Computed values

| compound | space group | theory | result |
|---|---|---|---|
| SrSc₂Pd₃ | P4/mmm | DFT (r2SCAN) | orbital-resolved DOS at EF for Sr 4d (eV⁻¹ per Sr atom) 0.69; orbital-resolved DOS at EF for Sc 3d (eV⁻¹ per Sc atom) 0.75; orbital-resolved DOS at EF for Pd 4d (eV⁻¹ per Pd atom) 0.13 |
| Ba3Al3P5 | R-3c | r2SCAN+rVV10 | ratio of bulk modulus to shear modulus 1.91; longitudinal speed of sound 4.60 km s⁻¹; transverse sound velocity 2.55 km s⁻¹; mean sound velocity vm 2.84 km s⁻¹; Debye temperature 282 K; minimum lattice thermal conductivity κ_min 0.60 W/(m K) |
| La3AgZn8 | R3m | DFT (r2SCAN) | orbital-resolved DOS at EF for La 5d (eV⁻¹ per La atom) 0.95; orbital-resolved DOS at EF for La 4f (eV⁻¹ per La atom) 0.11; orbital-resolved DOS at EF for Ag 4d (eV⁻¹ per Ag atom) 0.049; orbital-resolved DOS at EF for Zn 3d (eV⁻¹ per Zn atom) 0.010 |
| Sc₃Ni₂Zn₃ | P-62m | DFT (r2SCAN) | bulk modulus K 95 GPa |